Crystal & Symmetry & Case & Theory & Result \\
\hline
orthorhombic VMg$_{3}$O$_{4}$ & Cmmm & substitutional Li impurity at the Mg site (Li$_\text{Mg}$) (site 1 of 2), 1 in 12 & r2SCAN & lattice constant a 5.981 Å; lattice constant b 8.474 Å; lattice constant c 2.955 Å; mean distance from the doped site to its 6 nearest neighbours 2.142 Å; change in volume per atom -1.032 % \\
RbTbS2 & R-3m & Cs substituting for Rb, 1 in 7 & PBEsol & lattice constant a 4.042 Å; lattice constant c 22.82 Å; mean distance from the doped site to its 6 nearest neighbours 3.335 Å; change in volume per atom 0.976 % \\
rhombohedral Sn$_{4}$Au$_{19}$W & R3 & - & r2SCAN & lattice constant a 10.34 Å; lattice constant c 14.36 Å \\
wurtzite ZnSe & P6$_{3}$mc & substitutional Sn impurity at the Se site (Sn$_\text{Se}$), 1 in 18 & r2SCAN & lattice constant a 4.004 Å; lattice constant c 6.661 Å; mean distance from the doped site to its 4 nearest neighbours 2.623 Å; change in volume per atom 1.607 % \\
ilmenite-type SnZnO$_{3}$ & - & substitutional Mg impurity at the Sn site (Mg$_\text{Sn}$), 1 in 8 & r2SCAN & lattice constant a 5.269 Å; lattice constant c 14.03 Å; mean distance from the doped site to its 6 nearest neighbours 2.118 Å; change in volume per atom -1.372 % \\
cubic AlPt$_{3}$ & Pm$\bar{3}$m & substitutional Ge impurity at the Al site (Ge$_\text{Al}$), 1 in 8 & r2SCAN & lattice constant a 3.894 Å; mean distance from the doped site to its 12 nearest neighbours 2.775 Å; change in volume per atom 0.362 % \\
orthorhombic IrTi$_{3}$O & Cmcm & substitutional Pb impurity at the Ir site (Pb$_\text{Ir}$), 1 in 6 & r2SCAN & lattice constant a 3.022 Å; lattice constant b 10.93 Å; lattice constant c 8.314 Å; mean distance from the doped site to its 8 nearest neighbours 2.798 Å; change in volume per atom 2.280 % \\
Ni7Al3 & C2/m & - & r2SCAN & lattice constant a 12.78 Å; lattice constant b 3.641 Å; lattice constant c 4.959 Å; density 7.351 g/cm³; mean distance to the nearest neighbour 2.431 Å; β of the conventional cell 105.6 ° \\